DFT results

[r2SCAN] hexagonal BiCuYb (P6_3mc, #186): mean on site force constant (Yb) = 72 N/m, mean on site force constant (Cu) = 50 N/m, mean on site force constant (Bi) = 106 N/m